r2SCAN+rVV10//rev-vdW-DF2 run on Mo(N(CH₃)₂)4 adsorbed on the Mo(110) surface carrying 14.3 preadsorbed Zn atoms per nm², periodic surface cell of 1.75 square nanometres (remark: the same calculation in rev-vdW-DF2 missed its lab check on clean surfaces; an adsorbed state may be short-lived; it binds differently on the clean surface) finished: ΔE_ads relative to the clean surface (positive = weaker adsorption) = 3.29 eV
rev-vdW-DF2 run on NH₂NH(ads) on Ir(211) with an initial acetylacetonate coverage of 1.6 per nm², 1.82 nm² cell, acac: acetylacetonate (remark: this method missed its lab check on clean surfaces; the layer rearranges into a higher form than its reference, and a lower one may exist; the layer has a lower arrangement that the search missed; the search may have missed a lower arrangement of the layer; the clean surface's cell may differ in width) finished: ΔE_ads relative to the clean surface (positive = weaker adsorption) = 0.14 eV
RPBE//rev-vdW-DF2 run on RhF6 adsorbed on Si-terminated MnP-type RhSi(011) (axes b < a < c) precovered with 20.2 Rh per nm², 1.58 nm² cell (remark: the same calculation in rev-vdW-DF2 missed its lab check on clean surfaces; an adsorbed state may be short-lived; it may split as it lands) finished: ΔE_ads relative to the clean surface (positive = weaker adsorption) = 1.04 eV
r2SCAN+rVV10//rev-vdW-DF2 run on atomic hydrogen on Ru(0001) at a preadsorbed hfac coverage of 1.9 nm⁻², 1.59 nm² cell, hfac: hexafluoroacetylacetonate (remark: the same calculation in rev-vdW-DF2 missed its lab check on clean surfaces; the clean surface's cell may differ in width) finished: ΔE_ads relative to the clean surface (positive = weaker adsorption) = -0.06 eV
optB88-vdW//rev-vdW-DF2 run on atomic B on B-precovered Rh(111) (23.5 B/nm²), periodic surface cell of 1.57 square nanometres (remark: the same calculation in rev-vdW-DF2 missed its lab check on clean surfaces; the surface itself rearranges; the layer has a lower arrangement that the search missed; the search may have missed a lower arrangement of the layer; the clean surface's cell may differ in width) finished: ΔE_ads relative to the clean surface (positive = weaker adsorption) = -0.23 eV
r2SCAN+rVV10//rev-vdW-DF2 run on Ni(acac)2 adsorbed on Al/Ni-terminated NiAl(110) precovered with 4.9 C2H5 per nm², 1.64 nm² cell, acac: acetylacetonate (remark: the same calculation in rev-vdW-DF2 missed its lab check on clean surfaces; it binds differently on the clean surface) finished: ΔE_ads relative to the clean surface (positive = weaker adsorption) = 1.53 eV
optB88-vdW//rev-vdW-DF2 run on TaCl₅ on Al₃Ta(110) with Al termination and an H precoverage of 17.2 per nm², periodic surface cell of 1.4 square nanometres (remark: the same calculation in rev-vdW-DF2 missed its lab check on clean surfaces; the surface itself rearranges; it may split as it lands; the search may have missed a lower arrangement of the layer; may include a further rebuilding of the surface; it binds differently on the clean surface) finished: ΔE_ads relative to the clean surface (positive = weaker adsorption) = 0.62 eV
optB88-vdW//rev-vdW-DF2 run on atomic H adsorbed on Co/Si-terminated CoSi(100) precovered with 2.6 acac per nm², 1.56 nm² cell, acac: acetylacetonate (remark: the same calculation in rev-vdW-DF2 missed its lab check on clean surfaces; the clean surface's cell may differ in width) finished: ΔE_ads relative to the clean surface (positive = weaker adsorption) = 0.10 eV
RPBE//rev-vdW-DF2 run on adsorbed SiH₂Cl₂ on the silicon-terminated (10-12) surface of TaSi₂ already bearing 3.9 N(CH₃)₂ per square nanometer, periodic surface cell of 1.53 square nanometres (remark: the same calculation in rev-vdW-DF2 missed its lab check on clean surfaces; an adsorbed state may be short-lived; it may split as it lands; it binds differently on the clean surface) finished: ΔE_ads relative to the clean surface (positive = weaker adsorption) = 0.19 eV
r2SCAN+rVV10//rev-vdW-DF2 run on Si2H6 adsorbed on Si-terminated IrSi(011) (axes b < a < c) precovered with 2.5 CH2CHCH2 per nm², periodic surface cell of 1.57 square nanometres (remark: the same calculation in rev-vdW-DF2 missed its lab check on clean surfaces; it may split as it lands; an adsorbed state may be short-lived; it binds differently on the clean surface) finished: ΔE_ads relative to the clean surface (positive = weaker adsorption) = 0.16 eV
RPBE//rev-vdW-DF2 run on Si3H8 adsorbed on Si-terminated NbSi2(10-12) precovered with 6.5 Br per nm², 1.53 nm² cell (remark: the same calculation in rev-vdW-DF2 missed its lab check on clean surfaces; the surface itself rearranges; an adsorbed state may be short-lived; it may split as it lands; it binds differently on the clean surface) finished: ΔE_ads relative to the clean surface (positive = weaker adsorption) = 0.46 eV
optB88-vdW//rev-vdW-DF2 run on SiH3CH3 adsorbed on Si-terminated Mo3Si(110) precovered with 7.4 Br per nm², 1.35 nm² cell (remark: the same calculation in rev-vdW-DF2 missed its lab check on clean surfaces; it binds differently on the clean surface) finished: ΔE_ads relative to the clean surface (positive = weaker adsorption) = 0.98 eV